First-principles data

crystal  space group  method  result
tetragonal BaAg2Se2  I4/mmm  r2SCAN meta-GGA  non-SOC r2SCAN band gap 1.23 eV
orthorhombic Cs2Np2O7  Pbam  r²SCAN+U  E_f -2.77 eV atom⁻¹
monoclinic CaMn2SbO4  C2/c  r²SCAN+U  average partial charge on calcium by Bader partitioning 1.56 e; average partial charge on manganese by Bader partitioning 1.48 e; average partial charge on antimony by Bader partitioning 1.13 e; average partial charge on oxygen by Bader partitioning -1.41 e
rhombohedral HgIn4As4Se  R3m  HSE06 + SOC  conduction-band effective mass 0.03 mₑ
Ti6Co16Si7  Fm-3m  r2SCAN meta-GGA  cell volume per atom 11.7 Å^3/atom
orthorhombic KCu(CO3)F  Pmc21  HSE06 hybrid DFT  highest Cu on-site moment magnitude within atom-centered spheres 0.77 μB
monoclinic SrAg2CuF6  P21/c  r2SCAN meta-GGA  conduction-band effective mass 13.00 mₑ
TbMg3  Fm-3m  r2SCAN meta-GGA  bulk elastic modulus 43 GPa
TiV2C3  C2/m  r2SCAN meta-GGA  unscreened free-electron (Drude) plasma energy 4.51 eV; minimum unscreened plasma energy over polarizations 4.28 eV; lowest-energy plasmon 12.64 eV; solar absorptance αs (opaque) 47 %; VLT (10 nm film) 22 %; spectral extent of optical hyperbolicity 0.00 eV
Eu3Si2As4  P21/c  r²SCAN+rVV10  magnetization M 2.33 μ_B/atom
orthorhombic YMnS3  Pnma  r2SCAN meta-GGA  cell volume per atom 18.6 Å^3/atom
Ce2Np2S7  Imm2  r2SCAN meta-GGA  cell volume per atom 22.5 Å^3/atom